Calculated properties

We ran r2SCAN on Sc5NbC4 (C2/m, No. 12) and found that its Sc 3d PDOS at E_F (states/eV/Sc atom) is 0.40, its Nb 4d PDOS at E_F (states/eV/Nb atom) is 0.31 and its C 2p PDOS at E_F (states/eV/C atom) is 0.095.
When Mn3SiS2F6 (C2, No. 5) is calculated with r²SCAN+U, the mean Bader charge on manganese atoms is 1.43 e, the mean Bader charge on silicon atoms is 3.42 e, the mean Bader charge on sulfur atoms is -1.22 e and the mean Bader charge on fluorine atoms is -0.88 e.
When C9H18Cl2N6OS (P-1) is calculated with r²SCAN+rVV10, the E_f is -0.26 eV atom⁻¹.
When K2Cu(SeO4)2 (P-1) is calculated with r²SCAN+U, the Weiss temperature is 0.45 K.